DFT results

Calculations on a neutral vacant Fe site (Vac_Fe) in TaFeAs (Pnma) (24-atom supercell, elemental reference states) with MS1 (remark: doubtful: it includes the strain energy of another functional's geometry) yield a defect formation energy of 0.66 eV.